Ag-Al compound AgAl4 (I4/m), Sn_Al (site 1 of 2), 1/32 substitution
functional: optB88-vdW
density of states within about 0.4 eV of the Fermi level: 0.373 states/eV per atom

V-Mo-Mn compound V2MoMn (P4/mmm)
functional: SOGGA
density of states within about 0.4 eV of the Fermi level: 0.637 states/eV per atom

hexagonal Sb2Te
functional: rev-vdW-DF2
density of states within about 0.4 eV of the Fermi level: 0.186 states/eV per atom

La-Au-Cu-Ga compound La2Au4CuGa3 (P-4m2)
functional: HISS
density of states within about 0.4 eV of the Fermi level: 0.409 states/eV per atom
shear modulus (Hill average): 24.61 GPa
Young's modulus (Hill average): 68.26 GPa
elastic constant C11: 155.9 GPa
elastic constant C12: 46.41 GPa
elastic constant C13: 94.60 GPa

Sc2TiMnSi2 (scandium titanium manganese silicide) (P-4m2), neutral H_i, 24-atom supercell
functional: DFT (PBEsol)
density of states within about 0.4 eV of the Fermi level: 0.764 states/eV per atom
spin polarisation near the Fermi level: -1.97 %
net spin moment of the cell: 2.026 μB
largest spin moment on one atom: 1.399 μB

Sc5Si3 (scandium silicide) (P6_3/mcm)
functional: AM05+U
density of states within about 0.4 eV of the Fermi level: 0.703 states/eV per atom

Ir-In compound IrIn5 (I4/mcm), neutral v_In (9-fold site), 24-atom supercell
functional: TM
density of states within about 0.4 eV of the Fermi level: 0.386 states/eV per atom

Sc4InGeC2 (P-6m2), neutral Ge_i, 32-atom supercell
functional: DFT (r2SCAN)
density of states within about 0.4 eV of the Fermi level: 0.318 states/eV per atom

Y7Ni2Se2 (Imm2)
functional: SOGGA
density of states within about 0.4 eV of the Fermi level: 0.909 states/eV per atom

Rb2VBr6 (rubidium vanadium bromide) (Fm-3m)
functional: DFT (r2SCAN)
density of states within about 0.4 eV of the Fermi level: 0.452 states/eV per atom
spin polarisation near the Fermi level: 96.46 %
largest spin moment on one atom: 1.204 μB

Sc-Zn-Sn compound Sc2Zn2Sn (P4/mbm), neutral Sc_Zn, 30-atom supercell
functional: HSE12s
density of states within about 0.4 eV of the Fermi level: 0.400 states/eV per atom

Hf15Te10Br2 (Cm), middle pair
functional: r2SCAN+rVV10
density of states within about 0.4 eV of the Fermi level: 0.489 states/eV per atom